First-principles data

With DFT (PBEsol), we obtain for Hf3TaRh2 (P4/mmm) (remark: without LO-TO splitting) a highest optical phonon frequency at Γ of 187 cm⁻¹.
With Stillinger-Weber (force field), we obtain for Zn4Hg4TeSSe6 (Pm) a compression modulus of 62 GPa.
Calculations on L21 HfPd2Sn with optB86b-vdW (remark: doubtful: it includes the strain energy of another functional's geometry) yield a heat of formation of -0.72 eV/atom.
With r2SCAN+D3(BJ)-ATM, we obtain for a (100) slab of Hf2PdCu2 (P4/mbm) (6.8 Å film) a surface energy of 2.25 J/m2.
With evGW@r2SCAN, we obtain for La4Cu4O4SSe3 (P4mm) a calculated maximum bandgap in the neighbourhood of the Fermi energy of 2.828 eV and a calculated energy gap between occupied and unoccupied states of 2.828 eV.
Calculations on the (001) surface of AgBS2 (C2/c) (11.6 Å film) with LAK yield an E_vac − E_VBM of 6.22 eV.
Calculations on Li on the Ni site in CuAl2-type Ta2Ni (25% Li) with DFT (PBEsol) yield a D(E) averaged from about 0.4 eV below to about 0.4 eV above E_F of 0.979 states/eV per atom.
With DFT (PBEsol), we obtain for a slab cut parallel to the (100) plane of MnNi4Ge (about 11 Å thick (on the ordered crystal's own axes), with Au for the outermost Ni) a D(E) averaged from about 0.2 eV below to about 0.2 eV above E_F of 0.575 states/eV per atom, a near-E_F spin polarization of 3.60 % and a max. atomic spin moment m_s of 3.446 Bohr magnetons.